Calculated properties

Ba₂LuInSe₅ in #36, at 600 kelvin | r²SCAN+rVV10 | median group speed of heat-carrying modes in the direction of best heat conduction 1.3 km/s | median relaxation time τ of the heat carriers in the direction of maximum thermal conductivity 5.2 ps
MgRuO4 in Pnc2 | r2SCAN | average phonon frequency 382 cm^-1 | θD (from mean phonon frequency) 733 K | maximum phonon gap width Δω_max 32 cm^-1 | E_ZPE 71.1 meV/atom | mass-specific isochoric heat capacity at 298 K 0.589 kJ/(kg K)
Ba₂BiO₄ in #1 | HSE06+SOC | σ/τ in the direction of maximum conductivity at zero doping and T = 300 K 7.4e-05 ×10¹⁸ per Ω m s | σ/τ in the direction of maximum conductivity at zero doping and T = 600 K 0.058 ×10¹⁸ per Ω m s | σ/τ in the direction of maximum conductivity at zero doping and T = 900 K 0.64 ×10¹⁸ per Ω m s | second-largest principal value of intrinsic σ/τ at 300 K 7e-05 ×10¹⁸ per Ω m s | second-largest principal value of intrinsic σ/τ at 600 K 0.054 ×10¹⁸ per Ω m s | second-largest principal value of intrinsic σ/τ at 900 K 0.60 ×10¹⁸ per Ω m s
cubic perovskite strontium ferrate(IV) | r2SCAN | volume per atom 11.2 Å^3/atom
Ba₃Nb₂O₂(PO₄)₄ in #2, conduction-band electrons | r²SCAN+SOC (remark: The electrons are so heavy that they may hop rather than move in bands, which the calculation assumes) | Seebeck coefficient at 900 K and a carrier concentration of 1e+18 cm⁻³ -780 μV/K | Seebeck coefficient at 900 K and a carrier concentration of 1e+19 cm⁻³ -582 μV/K | Seebeck coefficient at 900 K and a carrier concentration of 1e+20 cm⁻³ -382 μV/K | Seebeck coefficient at 900 K and a carrier concentration of 1e+21 cm⁻³ -176 μV/K
SrMg(SO₄)₂ in #148, at 300 kelvin | r2SCAN | wavenumber below which vibrational modes carry 50% of the heat current 71 cm^-1 | wavenumber below which vibrational modes carry 90% of the heat current 221 cm^-1
berlinite-type gallium(III) phosphate, conduction-band electrons | HSE06+SOC | Seebeck coefficient at 900 K and a carrier concentration of 1e+18 cm⁻³ -547 μV/K | Seebeck coefficient at 900 K and a carrier concentration of 1e+19 cm⁻³ -350 μV/K | Seebeck coefficient at 900 K and a carrier concentration of 1e+20 cm⁻³ -165 μV/K
β-gallium monosulfide, at 600 kelvin | r²SCAN+rVV10 | κL 12 W m⁻¹ K⁻¹ | isotopically pure lattice thermal conductivity 12 W m⁻¹ K⁻¹ | lattice thermal conductivity at a grain size of 100 nm 7.1 W m⁻¹ K⁻¹ | phonon thermal diffusivity Dph 6.2 mm²/s | constant-volume heat capacity 1.87 MJ/(m³ K) | anharmonic linewidth/frequency (heat-capacity-weighted, %) 1.3